Simulation summary

At the PBEsol ΔSCF on r2SCAN+rVV10 geometries level, an N atom (bonded to H and 2 C, and to Al of the surface) of intact adsorbed HNEt2 on clean (110)-oriented NiAl surface (adsorbate coverage of 1.08 per nm²) (remark: not checked against measurements) shows a core-level N 1s binding-energy shift (relative to N bonded to H and 2 C in gaseous HNEt2, after adding the adsorbate-free surface's work function) of 0.31 eV. At the rev-vdW-DF2//r2SCAN+rVV10 level, HexSH adsorbed on amorphous SiO2 with 2.1 OSiMe3 and 2.1 OH per nm² (not dissociated, surface concentration 0.69E14 cm-2) (remark: not checked against measurements; one small patch, and a learned potential made the glass; the surface is metastable, as it has a lower form) shows an adsorbate binding energy Eb (more negative = stronger binding) of -0.61 eV. According to HSE06 hybrid DFT, the polar Pca2₁ phase of ZrO₂ with 6.25 cat.% In and 6.25 cat.% Ta (unstressed, one Zr₂₈In₂Ta₂O₆₄ special quasi-random structure, single-domain, long axis labelled 1, positive 3 along the polarization relative to the fluorite parent phase) (remark: not checked against measurements) has a piezoelectric coefficient d33 of -1.8 pm/V, a piezoelectric coefficient d31 of -6.5 pm/V, a piezoelectric coefficient d32 of -2.0 pm/V, a piezoelectric coefficient d15 of -4.8 pm/V, a piezoelectric coefficient d24 of 7.1 pm/V and a piezoelectric strain coefficient d33,f of a laterally clamped film, along c of -3.89 pm/V. At the CCSD(T)//ωB97X-D3(BJ) level, the gas-phase dissociation ZnMe2 → ZnMe + CH3 (remark: not checked against measurements) shows a dissociation energy at 0 K of 3.23 eV. According to LAK on r2SCAN geometries, an O atom (bonded to 3 In and 1 Ga; 2.97 Å from the defect) at interstitial H (charge -1; as a hydroxyl; nearest metals Ga at 2.4 Å, Ga at 2.5 Å, In at 2.7 Å, Ga at 2.8 Å and In at 3.0 Å) in amorphous In-Ga-O with In:Ga = 3:1 (remark: such values missed their lab check; a learned potential made the glass; it may ionize in a larger cell; metals trap two of the electrons, and in HSE06 such forms are almost never as stable as charge +1; includes a lasting rearrangement of the glass) has a ¹⁷O quadrupolar coupling constant C_Q of -2.59 MHz. According to GGA-PBEsol, w-GaN:B with B at 25% of cation sites (stress-free, Ga₃₆B₁₂N₄₈ SQS supercell, one configuration) (remark: not checked against measurements) has a thickness-mode electromechanical coupling coefficient kt² of 0.0 %. At the ωB97X-D3(BJ) level, gaseous SiMe2(tBu)⁻ (singlet, anion of: (tert-butyl)dimethylsilicon) shows a Hirshfeld charge of the silicon atom of -0.13 e, a charge per CH3 ligand (Hirshfeld) of -0.26 e and a Hirshfeld charge on the tert-butyl group of -0.36 e. At the scalar-relativistic ωB97M-V level, a single gas-phase pair of neutral Pd and Sb atoms (zero of energy at infinitely separated atoms, lowest electronic state obtained) (remark: not checked against measurements) shows an E_int at R = 2.4 Å of -1.371 eV. According to r2SCAN+rVV10, the reaction Ni* + 2 F* + 2 Sn(acac)2(g) → Ni vacancy + Ni(acac)2(g) + 2 SnF(acac)(g) at a top Ni atom (originally bonded to 5 F) on (110) NiF₂ surface (1.20 nm² surface cell) (remark: this method missed its lab check on which materials etch; another spin state is close in energy) has an overall reaction energy, normalized per atom removed of 3.32 eV. According to harmonic transition-state theory on rev-vdW-DF2, the dissociation of Mo(CH₃C(CH₂)(CH₃)N)* into Mo* and CH₃C(CH₂)(CH₃)N* on Si-terminated Mo₃Si(110) (remark: this method missed its lab check on barriers; the saddle has no imaginary mode on a rigid slab; an earlier saddle may be higher) has a log10 of the forward rate constant in s⁻¹ at 200 °C of 4.2, a log10 of the forward rate constant in s⁻¹ at 300 °C of 5.8, a log10 of the forward rate constant in s⁻¹ at 400 °C of 6.9 and a lg(k_rev/s⁻¹) at 300 °C, site-normalised, unit coverages of 6.8. According to HSE06 hybrid DFT, a N substitutional on O complexed with an Al vacancy defect in θ-alumina (most stable geometry for each charge state) (remark: not checked against measurements) has a relaxation volume for q = -2, EF at the VBM of 0.0 Å^3 and a relaxation volume ΔV_rel of the -2 charge state, Fermi energy at the conduction band edge of -14.5 Å^3. At the r2SCAN meta-GGA level, an O atom (bonded to 2 In and 2 Zn; 3.26 Å from the defect) at an O vacancy holding one H (charge +1; as H on metal; the missing O was bonded to 2 In and 2 Zn; nearest metals In at 2.0 Å, Zn at 2.2 Å, In at 2.3 Å, Zn at 2.6 Å and In at 3.4 Å) in amorphous indium gallium zinc oxide with an atomic ratio of In:Ga:Zn = 4:2:3 (remark: not checked against measurements; a learned potential made the glass; without the cell's charged background, about 0.2 eV higher per unit of positive charge; with the core hole its sign may differ) shows an initial-state O 1s binding energy relative to the average for oxygen in the defect-free film of 0.07 eV and a defect-induced initial-state shift in the O 1s binding energy of the same atom of 0.13 eV. According to LC-ωPBE-D3(BJ)/SMD//B3LYP-D4 with no outer waters, the aqueous reaction of the singlet octahedral complex [ZrF₃(OH)₂(H₂O)]⁻ to give the singlet trigonal-bipyramidal complex [ZrF₃(OH)₂]⁻ (mass-balanced with liquid-phase water) (remark: not checked against measurements) has a change in standard Gibbs free energy at 25 °C of 7.7 kJ mol⁻¹. At the RPBE-D3//r2SCAN+rVV10 level, COS adsorbed on hydroxylated m-HfO₂(1̄11), 2.3 terminal + 2.3 bridging OH nm⁻² (coverage 0.76 per nm², reacted: CHSO2 (with OH from the surface, on Hf)) (remark: not checked against measurements; other products may be lower) shows a reaction energy for chemisorption from the gas, with reaction at the surface (negative = exothermic) of -0.33 eV. At the ωB97M-V//ωB97X-D3(BJ) level, the gas-phase dissociation SiH3(hfac)⁺ (in loosely held pieces) → SiH3⁺ + hfac (hfac: hexafluoroacetylacetonato) (remark: not checked against measurements) shows a D(0 K) of 2.93 eV. According to rev-vdW-DF2, the reaction Ir(cyclo[C(CHCH3)CHCHCHCH])* → Ir* + cyclo[C(CHCH3)CHCHCHCH]* on Si-terminated IrSi(011) (axes b < a < c) (remark: this method puts whole depositions too far uphill) has a surface reaction energy ΔE, each adsorbate in its own cell of 1.52 eV. At the GGA-PBEsol level, a 180° domain wall on the (100) plane of Pca2_1 Hf₀.₅Zr₀.₅O₂ (with the tetragonal pattern reversed and the polar layers shifted by half a cell, cations ordered in planes that alternate along c) (remark: not checked against measurements) shows a domain wall formation energy per unit area of 757.7 mJ/m², a barrier for the whole wall to move one step, with oxygen staying in its cation tetrahedron of 274.6 mJ/m² and a ΔP across the domain wall with O confined to its cation tetrahedron of 108.8 μC cm⁻². According to r2SCAN+rVV10, polar orthorhombic (Pca21) HfO₂ with Mg on 3.12% of the cation sites and compensating vacancies on 1.56% of the O sites (lattice-matched to the polar phase's (001) plane under -1% biaxial strain, own minimum-energy orientation, cation disorder from a single Hf₃₁MgO₆₃ SQS) has an average Bader charge of Mg of 1.77 e, an average Bader charge of Hf of 2.73 e and an average Bader charge of O of -1.37 e. According to harmonic transition-state theory on RPBE//rev-vdW-DF2, the surface dissociation step CO(ad) → C(ad) + O(ad) on Al₃Sc(111), Al/Sc termination (remark: no saddle, as the path falls straight to the products) has a log10 of the forward rate constant in s⁻¹ at 200 °C of 1.9, a log10 of the forward rate constant in s⁻¹ at 300 °C of 3.6, a log10 of the forward rate constant in s⁻¹ at 400 °C of 4.8 and a log10 of the reaction probability per incident gas molecule at 300 °C of -5.2. According to PW6B95-D3(BJ)//ωB97X-D3(BJ), the gas-phase silylation reaction MoCl₄ + Si₂H₆ → Mo(SiH₃)Cl₃ + SiH₃Cl (remark: not checked against measurements) has a ΔHr(T = 298 K) of -5.9 kJ mol⁻¹. According to transition-state theory on HSE06-D3(BJ)//r2SCAN+rVV10, the reaction O-H* + Hf(NMe2)4 → O-Hf(NMe2)3* + HNMe2 (Hf(NMe2)4 = tetrakis(dimethylamido)hafnium) at a full inhibitor layer of bis(dimethylamino)dimethylsilane (bound by SiMe2(NMe2)2 + H* → SiC4H12N* + C2H7N; 2.0 per nm²) on (0001) surface of β-Si₃N₄ with 6.0 OH and 6.0 NH groups per square nanometre (1.50 nm² periodic slab, gas held at 10 Pa) (remark: not checked against measurements; a higher saddle may lie on the way; from a constrained structure, not a true saddle; the slab has a lower form; with estimated vibrations) has an Arrhenius activation energy for reaction from the adsorbed state (250 °C) of 2.37 eV, a decadic logarithm of the rate coefficient in s⁻¹ for reaction out of the adsorbed state at 250 °C of -10.5 and a log10 of the reactive sticking probability at 250 °C of -24.3. At the rev-vdW-DF2 on r2SCAN+rVV10 geometries level, the reaction Si-H + NH3 → Si-NH2 + H2 of one molecule with one Si-H bond in a-SiCN:H (21 at.% H, Si₄₆N₃₂C₂₆H₂₈) (minimum from a search over such bonds) (remark: barely checked against measurements; the glass is a bond-switching model; this glass's gap and easiest reactions may be those of defects; probably about 0.2 eV too low, to judge by coupled cluster on molecules) shows an energy of the activated complex relative to the free gas and the bare glass of 0.60 eV. At the rev-vdW-DF2 level, Me-amd* + BH₂* formation from BH₂N(C(CH₃)(NCH₃))(CH₃)* on a (111)-oriented Cu surface (Me-amd: N,N'-dimethylacetamidinate) (remark: not checked against measurements) shows a surface reaction energy ΔE, each adsorbate in its own cell of 1.09 eV. According to ωB97M-V//ωB97X-D3(BJ), ion-pair production in the gas phase (e + SiF(NH₂) → SiF⁺ + NH₂⁻ + e) (remark: not checked against measurements) has a thermodynamic threshold (T = 0 K) of 11.19 eV. At the DD-PBE0 level, oxygen interstitial (O_i) in low-density amorphous InGaZnO₄, density 5.53 g/cc (at a site where it rests at charge 0 as a peroxide ion, with O bonded to Zn at 1.89 Å, In at 2.10 Å, and O bonded to Ga at 1.88 Å, Zn at 2.13 Å, Fermi level at the conduction band minimum, against ½O2) (remark: a learned potential made the glass; not checked against measurements, and a related check on crystals missed; one site in one model) shows an E_form, charge state 0 of 1.06 eV. According to r2SCAN ΔSCF on r2SCAN+rVV10 geometries, a C atom (in CH3O2S; bonded to 3 H and S) of reacted MeSO3H (split into CH3O2S (on Ti) and OH (on Ti)) on clean (100)-oriented TiN surface (adsorbate coverage of 0.86 per nm²) (remark: not checked against measurements; other products may be lower) has an initial-state part of the C 1s shift (relative to C bonded to 3 H and S in gaseous MeSO3H, after adding the adsorbate-free surface's work function) of -1.12 eV. At the optB88-vdW//rev-vdW-DF2 level, SiH₃OC(CH₃)(CHC(CH₃)(O)) on the (111) surface of platinum (remark: the same calculation in rev-vdW-DF2 missed its lab check on binding energies; a lower, chelated state may have been missed) shows a ΔG of adsorption at 200 °C and a pressure of 10 Pa, harmonic adsorbate model of 0.08 eV, a ΔG of adsorption at 300 °C and a pressure of 10 Pa, harmonic adsorbate model of 0.36 eV and a ΔG of adsorption at 400 °C and a pressure of 10 Pa, harmonic adsorbate model of 0.64 eV. According to ωB97X-D3(BJ), gaseous BCl3(NCMe)⁻ (doublet, anion of: (acetonitrile)trichloroboron) has a Hirshfeld charge of the boron atom of 0.08 e, a Hirshfeld net atomic charge on each chlorine of -0.26 e, a Hirshfeld charge on the acetonitrile ligand of -0.31 e, an integrated spin density on the B atom (Hirshfeld partitioning) of 0.05, a per-atom Cl Hirshfeld spin population of 0.00 and a Hirshfeld spin population on the acetonitrile ligand of 0.93. At the r2SCAN+rVV10 level, the etch step PF3(g) → F (on 1 Ge) + PF2 (on 1 Ge) (PF3 breaking its P-F bond) on buckled-dimer p(2×2) phase of the pristine Ge(100) surface (1.28 nm² surface cell) (remark: its k-points omit Γ, so the gap may be too wide) shows a vacuum-aligned HOMO level of the starting slab of -4.99 eV and a lowest unoccupied level of the slab relative to the vacuum level before reaction of -4.58 eV. At the harmonic transition-state theory on optB88-vdW//rev-vdW-DF2 level, the reaction Ru(chd)(CO)3* + O* → Ru(CO)3* + cyclo[CH(O)CH2CH2CHCHCH]* on Ru(0001) (chd: 1,3-cyclohexadiene) (remark: the same calculation in rev-vdW-DF2 missed its lab check on barriers; only an estimate, as no saddle converged) shows a log10 of the forward rate constant in site⁻¹ s⁻¹ at 200 °C and unit coverages of -9.3, a log10 of the forward rate constant in site⁻¹ s⁻¹ at 300 °C and unit coverages of -5.0, a log10 of the forward rate constant in site⁻¹ s⁻¹ at 400 °C and unit coverages of -1.9 and a lg(k_rev/s⁻¹) at 300 °C, site-normalised, unit coverages of -4.3. According to DLPNO-CCSD(T)/CBS//B3LYP-D4 plus ωB97M-V/SMD solvation, the aqueous reaction H2O + Si(OH)(GeH3)(SiH3)2 → Si(OH)2(GeH3)(SiH3) + SiH4 (undissociated molecules at 1 mol/L in pure water, no explicit solvent) (remark: checked against only a few measurements) has a Gibbs free energy of reaction at 25 °C of -95.2 kJ mol⁻¹. At the ωB97M-V/C-PCM//B3LYP-D4 level, the aqueous cleavage of the Si-N bond of SiF3-NHSiH3 (a cluster model of silicon nitride) by acid hydrolysis with H3O⁺ (3 further explicit waters, etchant at 1 mol/L, associative path) (remark: this method missed its lab check; probably too high, as the hydronium must stay beside the bond) shows a Gibbs free energy of the reactant complex relative to the separated reactants at 25 °C of 43.8 kJ mol⁻¹, a first transition-state free energy referenced to the reactants at infinite separation (silicon–oxygen bond formation, 25 °C) of 72.3 kJ mol⁻¹, a ΔG for forming the first intermediate, an adduct, from the separate reactants at 25 °C of 61.3 kJ mol⁻¹, a G(TS2, 2 H transfers) − G(separated reactants) at 25 °C of 58.2 kJ mol⁻¹ and a free energy of the product complex with respect to the isolated reactants at 25 °C of -17.6 kJ mol⁻¹.